[rev-vdW-DF2] Ta4Zr2C3 in P3m1: electronic density of states near the Fermi level (within about 0.2 eV) = 0.729 states/eV per atom
[GGA-PBEsol] orthorhombic Ca2IrCuN2 in Pmmm: electronic density of states near the Fermi level (within about 0.2 eV) = 0.339 states/eV per atom, VRH shear modulus G = 57.06 GPa, Young's modulus (Voigt–Reuss–Hill average) = 147.1 GPa, intraband plasma frequency ωp (isotropic average) = 4.236 eV, orientation-averaged ρλ product = 20.02 10⁻¹⁶ Ω m², VRH Poisson's ratio = 0.289